Simulation summary

According to revPBE, rhombohedral Cs4BaBr6 in R-3c, rhombohedral (remark: doubtful: it includes the strain energy of another functional's geometry) has a ΔHf of -1.93 eV per atom. At the LDA level, tetragonal copper mercury iodide (remark: doubtful: it includes the strain energy of another functional's geometry) shows a ΔHf of -0.43 eV per atom. At the PBE level, theta-Al2O3 in C2/m shows a ΔHf of -2.97 eV per atom. As measured, Al2O3 (phase not stated) has a formation enthalpy of -400 kcal/mol, or -3.47 eV/atom (thermodynamic measurements). According to PET-OMAD-S+D3(BJ) (machine-learned potential), Li9Bi2Sb in Immm has a ΔHf of -0.66 eV per atom. According to PET-OMat-S (machine-learned potential), cubic Ti6Pt7Al16 in Fm-3m, cubic has a ΔHf of -0.82 eV per atom. At the LAK level, orthorhombic Ga2AlAsSb2 in Imm2, orthorhombic (remark: doubtful: it includes the strain energy of another functional's geometry) shows a ΔHf of -0.32 eV per atom. According to SevenNet-l3i5 (machine-learned potential), orthorhombic PtPdGeSi in Pmc21, orthorhombic has a ΔHf of -0.53 eV per atom. At the LDA level, monoclinic Zn6AlGa3O12 in Pm, monoclinic shows a ΔHf of -1.95 eV per atom. At the PBE level, HP3-silicon disulfide (remark: doubtful: it includes the strain energy of another functional's geometry) shows a ΔHf of -0.64 eV per atom. When SiS2 (Ibam) is measured, the formation enthalpy is -250.6 kJ/mol (298 K). At the PET-OMat-S+D3(BJ) (machine-learned potential) level, Tl3Al3P3SbAs2 in P31m shows a ΔHf of -0.05 eV per atom. At the LDA level, α-SnO in P4/nmm (remark: doubtful: it includes the strain energy of another functional's geometry) shows a ΔHf of -1.50 eV per atom. When it is measured, the formation enthalpy is -280.7 kJ/mol (298 K). At the r2SCAN level, orthorhombic NbSn2 in Fddd, orthorhombic (remark: doubtful: it includes the strain energy of another functional's geometry) shows a ΔHf of -0.11 eV per atom. According to PBE, orthorhombic Cd3F2BrCl3 in Fmm2, orthorhombic has a ΔHf of -1.36 eV per atom. According to WC, cubic NaPb2ReO6 in Fm-3m, cubic has a ΔHf of -1.43 eV per atom. At the PBE+D3(BJ) level, monoclinic In2SSe in Cm, monoclinic shows a ΔHf of -0.53 eV per atom. According to r2SCAN, monoclinic Na4SiGeS4O2 in Cm, monoclinic (remark: doubtful: it includes the strain energy of another functional's geometry) has a ΔHf of -1.52 eV per atom. At the r2SCAN level, hexagonal BaTiTe3 in P63/mmc, hexagonal shows a ΔHf of -1.27 eV per atom. At the PBE+D3(BJ) level, In2AlPAs2 in Cm (remark: doubtful: it includes the strain energy of another functional's geometry) shows a ΔHf of -0.27 eV per atom. At the PW91 level, orthorhombic TaWN2 in Pmc21, orthorhombic (remark: doubtful: it includes the strain energy of another functional's geometry) shows a ΔHf of -0.66 eV per atom. According to PBE, trigonal RuCo2 in P-3m1, trigonal (remark: not the ground state; doubtful: it includes the strain energy of another functional's geometry) has a ΔHf of 0.21 eV per atom. According to r2SCAN, monoclinic Cd4Zn4Se3Te5 in Pm, monoclinic has a ΔHf of -0.63 eV per atom. According to PBEsol, tetragonal Hf4CP4 in I4/mmm, tetragonal has a ΔHf of -0.50 eV per atom. According to PBE+D3, Sn3SiO8 in P2 (remark: doubtful: it includes the strain energy of another functional's geometry) has a ΔHf of -1.71 eV per atom. At the PBEsol level, orthorhombic perovskite SZO in Pnma, orthorhombic shows a ΔHf of -3.42 eV per atom. In experiments on it, the formation enthalpy is -1767.3 kJ/mol, or -3.6634 eV/atom (298 K).